[DD-RSH-CAM] zinc blende SiC, Ptᵢ (remark: a lower state may be missing; this method missed its lab check on levels): PL FWHM (300 K, hole capture, initial charge 0) = 0.38 eV
[DD-RSH-CAM] rutile TiO₂ (P4₂/mnm), Cuᵢ (remark: a lower state may be missing; this method missed its lab check on levels): 300 K emission peak width (FWHM) for capture of a CBM electron by the +3 charge state = 0.75 eV
[HSE06 hybrid DFT] C-type Dy₂O₃, Zr_Dy, 8a site, CN = 6 (O), d_avg = 2.28 Å (remark: a lower state may be missing; this method missed its lab check on levels): PL FWHM (300 K, hole capture, initial charge 0) = 0.68 eV
[DD-RSH-CAM] wurtzite AlN (P6₃mc), Li_Al: 300 K emission peak width (FWHM) for capture of a CBM electron by the -1 charge state = 0.64 eV
[DD-RSH-CAM] B-Ta₂O₅, Bᵢ (remark: a lower state may be missing; a less sure level; this method missed its lab check on levels): PL FWHM (300 K, hole capture, initial charge +2) = 0.71 eV
[HSE06 hybrid DFT] monoclinic HfO₂ (P2₁/c), Au_Hf (remark: a charge may not be stable): PL FWHM (300 K, hole capture, initial charge -2) = 0.74 eV
[HSE06 hybrid DFT] corundum-type Ga₂O₃, Pd_Ga: PL FWHM (300 K, hole capture, initial charge 0) = 0.70 eV
[DD-RSH-CAM] cubic Y₂O₃ (Ia-3), vanadium-for-Y substitution, substitutional on Wyckoff letter d (multiplicity 24), surrounded by 6 oxygen atoms averaging 2.28 Å away (remark: this method missed its lab check on levels): 300 K emission peak width (FWHM) for capture of a CBM electron by the +1 charge state = 0.89 eV
[DD-RSH-CAM] ZB InP, Ge_P (remark: this method missed its lab check on levels): 300 K emission peak width (FWHM) for capture of a CBM electron by the 0 charge state = 0.26 eV
[DD-RSH-CAM] wurtzite ZnO, Ag_Zn (remark: this method missed its lab check on levels): 300 K emission peak width (FWHM) for capture of a CBM electron by the 0 charge state = 0.61 eV
[DD-RSH-CAM] corundum (Al₂O₃), Mg_Al (remark: a lower state may be missing; this method missed its lab check on levels): 300 K emission peak width (FWHM) for capture of a CBM electron by the 0 charge state = 0.90 eV
[DD-RSH-CAM] Pb2ZrTiO6 (R3m), As on Pb's site, on the 3a site with 9 O neighbours at a mean 2.77 Å (remark: this method missed its lab check on levels): PL FWHM (300 K, hole capture, initial charge 0) = 0.64 eV